fluorinated Al2O3(0001) (α phase) with 5.1 terminal and 5.1 bridging F atoms/nm², recoil ejection of Al from the surface, Al given 24.94 eV along the outward surface normal, 5 Al-O and 1 Al-F bonds to the rest of the surface, Δz = 3.24 Å below the highest atom, 1.37 nm² cell, 0 K, single run
functional: r2SCAN molecular dynamics
kinetic energy of the Al along the normal (at 33.89 fs): 8.64 eV
kinetic energy of the Al along the normal (at 39.78 fs): 7.28 eV
kinetic energy of the Al along the normal (at 47.28 fs): 6.71 eV
kinetic energy of the Al along the normal (at 55.07 fs): 6.18 eV
kinetic energy of the Al along the normal (at 61.79 fs): 5.79 eV
kinetic energy of the Al along the normal (at 70.11 fs): 5.42 eV